Ge4Te9 (Pca2_1, No. 29) / r²SCAN+rVV10 / Te 5p-band center vs. VBM (occupied states): -2.24 eV
MoHg2F5 (C2/m, No. 12) / r²SCAN+U / Hg-5d N(E_F) per eV per Hg atom: 0.008 / Mo-4d N(E_F) per eV per Mo atom: 0.38 / F-2p N(E_F) per eV per F atom: 0.022
ZnPt4Y2Ge3 (P-4m2, No. 115) / r²SCAN / calculated fundamental gap including spin–orbit effects: 0.00 eV
PaInNa2Te4 (P2/m, No. 10) / r²SCAN+rVV10 / mean Bader atomic volume of sodium: 10.2 Å3 / mean Bader atomic volume of indium: 23.3 Å3 / mean Bader atomic volume of protactinium: 23.4 Å3 / mean Bader atomic volume of tellurium: 46.4 Å3
Sr2RhPdZn (Imm2) / r²SCAN / ε′(633 nm): -2.1 / ε″(633 nm): 12
Ga2CuIr2CoHf2 (P-4m2, No. 115) / r²SCAN / Co NQCC (absolute value): 1.54 MHz / highest nuclear quadrupole resonance frequency of cobalt: 0.330 MHz / principal component of the electric field gradient at the gallium site: -0.57 ×10²¹ V/m² / EFG asymmetry parameter η at the Ga site: 0.52 / Ga NQCC (absolute value): 2.37 MHz / highest nuclear quadrupole resonance frequency of gallium: 1.24 MHz
Ti2HfSi2 (P4/mbm, No. 127) / r²SCAN / unscreened intraband plasma energy: 3.80 eV / minimum Drude plasma frequency over polarization directions: 3.10 eV / first (lowest) plasmon energy: 18.61 eV / opaque-surface solar absorptance α_sol: 47 % / visible light transmittance of a 10 nm film: 26 % / hyperbolic window width: 0.00 eV
WMo5 (Cmmm) / r²SCAN / W-5d N(E_F) per eV per W atom: 0.33 / Mo-4d N(E_F) per eV per Mo atom: 0.46
Hf3ZrBi2As2 (P3m1) / r²SCAN / single-crystal elastic constant C11: 161 GPa / single-crystal elastic constant C12: 76.5 GPa / single-crystal elastic constant C13: 88.2 GPa / single-crystal elastic constant C33: 179 GPa / single-crystal elastic constant C44: 100 GPa / single-crystal elastic constant C14: 1.0 GPa
MoMg3O6 (R-3, No. 148) / r²SCAN shifted to the HSE06 gap / static index of refraction (electronic only): 2.12 / ion-clamped dielectric constant: 4.49 / index of refraction at 589 nm: 2.22 / zero-frequency electronic birefringence Δn(0): 0.025 / Δn at 589 nm: 0.032 / V_d: 15
Zn8Au2Mn (Immm, No. 71) / r²SCAN / magnetic moment at the Mn site: 3.60 μB
Ca2CdAsP (Cmc21) / r²SCAN+rVV10 / average electron effective mass: 0.37 m_e